| Crystal | Space group | Case | Functional | Remark | Result |
|---|---|---|---|---|---|
| Pt5Ag3 | Amm2, No. 38 | -1% isotropic strain within the (001) plane | HSE06 | - | density of states N(E) averaged over approximately EF ± 0.2 eV 0.561 states/eV per atom |
| Ta2Mo3 | I4/mmm, No. 139 | - | r2SCAN+SOC | - | density of states N(E) averaged over approximately EF ± 0.2 eV 0.513 states/eV per atom |
| Pd | - | +1.5% isotropic strain within the (111) plane | LAK | - | density of states N(E) averaged over approximately EF ± 0.2 eV 2.318 states/eV per atom; mean Fermi velocity ⟨vF⟩ 2.595 10⁵ m/s; E_strain 3.953 meV atom⁻¹; mean in-plane normal stress in the tension-positive convention 2.425 GPa |
| ordered TiCuGe0.5Si0.5Sb | P-4m2, No. 115 | using the Zr2Cu2GeSiSb2 cell parameters | r2SCAN+SOC | - | density of states N(E) averaged over approximately EF ± 0.2 eV 0.315 states/eV per atom |
| ordered KGaS1.5Se0.5 | R3m, No. 160 | - | r2SCAN+D3(BJ) | - | density of states N(E) averaged over approximately EF ± 0.2 eV 0.561 states/eV per atom |
| SrCaPt4Sb4 | P4mm | +3% biaxial strain in the (001) plane | PBEsol | doubtful | density of states N(E) averaged over approximately EF ± 0.2 eV 0.519 states/eV per atom; E_strain 10.56 meV atom⁻¹ |
| Cu3NiTe4 | P-43m, No. 215 | - | r2SCAN+rVV10 | - | density of states N(E) averaged over approximately EF ± 0.2 eV 0.619 states/eV per atom |
| Cu2CoSn | F-43m, No. 216 | - | PBEsol | - | density of states N(E) averaged over approximately EF ± 0.2 eV 0.683 states/eV per atom; mean Fermi velocity ⟨vF⟩ 4.719 10⁵ m/s |
| ZnFe2Se4 | C2/m, No. 12 | - | optB88-vdW | - | density of states N(E) averaged over approximately EF ± 0.2 eV 0.502 states/eV per atom; spin polarisation near the Fermi level 11.20 %; largest local magnetic moment (spin contribution) 0.953 μ_B |
| Mg3Be2Se3Te2 | R3m | at 4 GPa | r²SCAN | - | density of states N(E) averaged over approximately EF ± 0.2 eV 0.035 states/eV per atom |
| Y2Zr2Rh3 | R-3m, No. 166 | +0.5% isotropic strain within the (0001) plane | PBEsol | - | density of states N(E) averaged over approximately EF ± 0.2 eV 0.679 states/eV per atom; E_strain 0.341 meV atom⁻¹; mean in-plane normal stress in the tension-positive convention 0.647 GPa |
| Ni5Si | P-62m | +2.25% uniaxial strain along [11-20] | r²SCAN | - | density of states N(E) averaged over approximately EF ± 0.2 eV 1.212 states/eV per atom; E_strain 3.457 meV atom⁻¹; tension-positive uniaxial stress 4.788 GPa |
| Mg4Sc5Ni | P4/mmm | +1% uniaxial strain along [001] | OFR2 | - | density of states N(E) averaged over approximately EF ± 0.2 eV 0.944 states/eV per atom |
| CsCl-type CoSi | - | -3% isotropic strain within the (001) plane | WC | - | density of states N(E) averaged over approximately EF ± 0.2 eV 0.539 states/eV per atom; mean Fermi velocity ⟨vF⟩ 3.905 10⁵ m/s; spin polarisation near the Fermi level -11.64 %; largest local magnetic moment (spin contribution) 0.461 μ_B; mean in-plane normal stress in the tension-positive convention -0.306 GPa |
| TiHfCr | Imma, No. 74 | - | LDA | - | density of states N(E) averaged over approximately EF ± 0.2 eV 1.592 states/eV per atom |
| CaLaGaSi | Amm2, No. 38 | - | LDA | - | density of states N(E) averaged over approximately EF ± 0.2 eV 0.485 states/eV per atom; mean Fermi velocity ⟨vF⟩ 2.994 10⁵ m/s |
| InTe | Fm-3m, No. 225 | [110] axis strained uniaxially by +2% | HSE06 | - | density of states N(E) averaged over approximately EF ± 0.2 eV 0.431 states/eV per atom; mean Fermi velocity ⟨vF⟩ 10.55 10⁵ m/s; E_strain 1.786 meV atom⁻¹; tension-positive uniaxial stress 1.148 GPa |
| NbV3Mo2Si2 | Pmm2, No. 25 | - | HSE06 | - | density of states N(E) averaged over approximately EF ± 0.2 eV 0.308 states/eV per atom |
| Mo3Al2 | P4/mbm | - | PBEsol | - | density of states N(E) averaged over approximately EF ± 0.2 eV 0.835 states/eV per atom |
| La4Rh4InPb | C2/m, No. 12 | using the La4Rh4InGa cell parameters | r²SCAN | - | density of states N(E) averaged over approximately EF ± 0.2 eV 0.749 states/eV per atom |
| FeRhCu | P4/nmm | on the lattice of FeRhPd | LDA | - | density of states N(E) averaged over approximately EF ± 0.2 eV 1.183 states/eV per atom; spin polarisation near the Fermi level -14.28 %; largest local magnetic moment (spin contribution) 2.535 μ_B; E_MAE (easy axis > 0) 0.018 meV atom⁻¹; uniaxial magnetocrystalline anisotropy constant Ku (positive for easy axis) 0.217 MJ/m³; local orbital moment on the most magnetic species 0.095 μ_B |
| Mn2CoGe | F-43m, No. 216 | - | r²SCAN | - | density of states N(E) averaged over approximately EF ± 0.2 eV 0.432 states/eV per atom; mean Fermi velocity ⟨vF⟩ 4.341 10⁵ m/s; spin polarisation near the Fermi level -15.18 %; largest local magnetic moment (spin contribution) 3.798 μ_B |
| Y3Hg4Al2 | C2/m | - | LDA | - | density of states N(E) averaged over approximately EF ± 0.2 eV 0.579 states/eV per atom |
| SnSi8C | R3m, No. 160 | [11-20] axis strained uniaxially by -0.8% | GFN1-xTB (tight binding) | - | density of states N(E) averaged over approximately EF ± 0.2 eV 0.146 states/eV per atom |
| NbCo3 | I4/mmm, No. 139 | - | MVS | - | density of states N(E) averaged over approximately EF ± 0.2 eV 1.021 states/eV per atom; mean Fermi velocity ⟨vF⟩ 2.842 10⁵ m/s; spin polarisation near the Fermi level -67.59 %; largest local magnetic moment (spin contribution) 1.284 μ_B |
| CoAg2Cu2 | I4/mmm | -1% biaxial strain in the (001) plane | r²SCAN | - | density of states N(E) averaged over approximately EF ± 0.2 eV 0.395 states/eV per atom; spin polarisation near the Fermi level -27.09 %; largest local magnetic moment (spin contribution) 1.854 μ_B; local orbital moment on the most magnetic species 0.084 μ_B; E_strain 0.708 meV atom⁻¹; mean in-plane normal stress in the tension-positive convention -0.981 GPa |
| HoSeH | P-6m2, No. 187 | - | LDA | not the ground state | density of states N(E) averaged over approximately EF ± 0.2 eV 4.438 states/eV per atom; mean Fermi velocity ⟨vF⟩ 0.252 10⁵ m/s; spin polarisation near the Fermi level -98.52 %; largest local magnetic moment (spin contribution) 3.797 μ_B |
| LaCrC2 | Amm2, No. 38 | P = 2 GPa | PBEsol+SOC | doubtful: the average over energy may be far from the value at the Fermi level itself, and can even change the other way | density of states N(E) averaged over approximately EF ± 0.2 eV 0.386 states/eV per atom |
| LaDyCu2Si2 | P-3m1, No. 164 | - | PBEsol | doubtful | density of states N(E) averaged over approximately EF ± 0.2 eV 1.363 states/eV per atom |
| Ti2Cu3 | I4/mmm, No. 139 | +0.5% isotropic strain within the (001) plane | r²SCAN | - | density of states N(E) averaged over approximately EF ± 0.2 eV 0.541 states/eV per atom; spin polarisation near the Fermi level -17.56 %; largest local magnetic moment (spin contribution) 0.512 μ_B |
| TaIrCoCu | F-43m, No. 216 | - | r²SCAN | - | density of states N(E) averaged over approximately EF ± 0.2 eV 0.339 states/eV per atom; mean Fermi velocity ⟨vF⟩ 3.181 10⁵ m/s; Hill shear modulus 63.20 GPa; Hill-averaged Young's modulus 175.3 GPa; second-order elastic constant C11 283.5 GPa; second-order elastic constant C12 244.3 GPa |
| AgTi4 | R-3m, No. 166 | using the AgAl4 cell parameters | r²SCAN | - | density of states N(E) averaged over approximately EF ± 0.2 eV 1.163 states/eV per atom |